Within PBE0, Hf2ZrTiO8 [P-42m] is found to have a calculated band gap of 5.80 eV.
LaPd2Al2 [P4/nmm] (+1.5% biaxial strain in the (001) plane) was studied in r2SCAN (remark: doubtful), where its density of states within about 0.2 eV of the Fermi level equals 0.594 states/eV per atom.